Computed values

compound, symmetry, case, functional, volume [Å³ per atom]
BiVS4, P-6m2, -2.4% uniaxial strain along [1-100], PBE+D3(BJ), 19.9
TiTaCo6, P4/mmm, -, LDA, 11.0
SnW3S7Se, P3m1, -, rev-vdW-DF2, 19.3
TaMoS3Se, P3m1, under biaxial strain of -0.8% in the (0001) plane, rev-vdW-DF2, 19.0